At the DFT (r2SCAN) level, substitutional Sn on the Ta site in amorphous Ta36Si14N50 (site average) (remark: not checked against measurements; a learned potential made the glass; some hops don't start from their lowest state; the glass settled further at some sites; only 1 site gave a value; sites were chosen for an easy hop of the host's atom) shows a binding energy with an adjacent tantalum vacancy, positive when binding is favorable of 0.85 eV.